First-principles data

Task: estimate the PBE0-D3(BJ) on r²SCAN+rVV10 geometries result for the reaction Si-C + HCl → Si-Cl + H-C of one molecule with one Si-C bond in Si32C16O48H32 supercell representing OSG (SiCOH) with one CH2 bridge per three oxygen bridges (scissile bond of 1.9 Å chosen to give a low-energy product, attacked Si center bearing 1 O and 3 C, departing C bearing 2 H and 2 Si, angled 108°, 109° and 117° from that bond) (remark: barely checked against measurements; the glass is a bond-switching model; probably about 0.2 eV too low, to judge by coupled cluster on molecules).
Answer: energy of the activated complex relative to the free gas and the bare glass 2.12 eV and activation energy relative to the molecule's lowest-energy state next to the bond 2.35 eV